Calculated properties

r2SCAN run on Zr4Sr4O11 in Pm (remark: signs depend on the cell's orientation) finished: piezoelectric stress coefficient e31 = 0.37 C m⁻², piezoelectric stress coefficient e32 = -0.08 C m⁻², piezoelectric stress coefficient e33 = 1.04 C m⁻², piezoelectric stress coefficient e35 = -0.79 C m⁻²
r2SCAN run on GaMg2SbO6 in R3 (remark: signs depend on the cell's orientation) finished: piezoelectric stress coefficient e11 = -0.10 C m⁻², piezoelectric stress coefficient e14 = 0.08 C m⁻², piezoelectric stress coefficient e15 = 0.41 C m⁻², piezoelectric stress coefficient e22 = 0.24 C m⁻², piezoelectric stress coefficient e31 = 0.00 C m⁻², piezoelectric stress coefficient e33 = 0.47 C m⁻²
r2SCAN run on MgSiAsP in Cc (remark: signs depend on the cell's orientation) finished: piezoelectric stress coefficient e31 = -0.25 C m⁻², piezoelectric stress coefficient e32 = 0.25 C m⁻², piezoelectric stress coefficient e33 = 0.00 C m⁻², piezoelectric stress coefficient e35 = 0.03 C m⁻²
r2SCAN+rVV10 and r2SCAN run on AlIn3As4 in P-43m (remark: signs depend on the cell's orientation) finished: piezoelectric stress coefficient e14 = -0.05 C m⁻²